Computed values

monoclinic scandium aluminate (ScAlO3) in #12 | MACE-MPA-0 (machine-learned potential) (remark: without LO-TO splitting) | highest zone-center phonon frequency 727 cm-1
rock-salt LaAs in Fm-3m | DFT-PBEsol (remark: without LO-TO splitting) | highest zone-center phonon frequency 130 cm-1
trigonal Sn2GeSi in #156, external pressure of 4.5 GPa | PET-OMat-S (machine-learned potential) (remark: without LO-TO splitting) | highest zone-center phonon frequency 350 cm-1
La8Te in P-62m | PET-OMAD-S (machine-learned potential) (remark: without LO-TO splitting) | highest zone-center phonon frequency 134 cm-1